DFT results

Formula  Space group  Case  Theory  Remark  E_surf [J/m²]
Fe2Ni3Cu  P4/mmm  (110) surface, 5.3 Å film  N12  doubtful: it includes the strain energy of another functional's geometry  2.38
Ag2Cu(110) slab  Fmmm  slab thickness = 7.6 Å  EAM (force field)  -  1.15
Hf6ZrTi2  P6/mmm  (11-20) surface, 9.7 Å film  optB88-vdW  doubtful: it includes the strain energy of another functional's geometry  1.87
MgPb2SnSe4(010) slab  C2/m  slab thickness = 8.3 Å  PET-MAD-S 1.6 (machine-learned potential)  -  0.29
ScPt4Al3(11-20) slab  R-3m  slab thickness = 4.3 Å  HSE12s  doubtful: it includes the strain energy of another functional's geometry  1.56
Ag3Zn3Ga2(010) slab  C2/m  slab thickness = 6.8 Å  PET-OMAD-S (machine-learned potential)  -  1.00
YPd2Si2  I4/mmm  (100) surface, 12.3 Å film  WC  doubtful: it includes the strain energy of another functional's geometry  1.74
Ag3Cu2Al3(11-20) slab  R3m  slab thickness = 7.1 Å  LDA  doubtful: it includes the strain energy of another functional's geometry  1.28
MgHgTe2(11-20) slab  P3m1  slab thickness = 9.2 Å  rev-vdW-DF2  doubtful: it includes the strain energy of another functional's geometry  0.29
Ta2NiGe(010) slab  P21/m  slab thickness = 5.4 Å  HSE06  doubtful: it includes the strain energy of another functional's geometry  2.50
TiMo4  R-3m  (0001) surface, 13.6 Å film  EAM (force field)  -  2.76
CaYSeS(11-20) slab  R3m  slab thickness = 7.9 Å  TM  doubtful: it includes the strain energy of another functional's geometry  1.13
Sn2HgBi2(001) slab  P-1  slab thickness = 23.0 Å  optB86b-vdW  doubtful: it includes the strain energy of another functional's geometry  0.66
SrCa5S6(010) slab  C2/m  slab thickness = 12.1 Å  r²SCAN+D3(BJ)-ATM  -  1.18
Rb4NiO4(010) slab  C2/m  slab thickness = 12.7 Å  MACE-MPA-0 (machine-learned potential)  -  0.47
TiCoSn(100) slab  Pnma  slab thickness = 12.4 Å  HSE06  doubtful: it includes the strain energy of another functional's geometry  1.68